DFT results

an O vacancy with added N near the interface of amorphous Al2O3 on amorphous InGaZnO4, 2.0 Å into the amorphous Al2O3 from interface 2 by hybrid DFT (HSE06) (remark: one site in one model; a lower structure may be missing; the passivant doesn't stay bonded at the defect; includes a wider rearrangement of the stack; an unsure charge correction; its depth differs with its charge; not checked against measurements) => passivation reaction energy (negative if exothermic) exchanging atoms with N2 molecules (Fermi level at mid-gap of amorphous InGaZnO4) 3.04 eV, passivation reaction energy (negative if exothermic) from NH3, releasing 3/2 H2 (Fermi level at mid-gap of amorphous InGaZnO4) 4.16 eV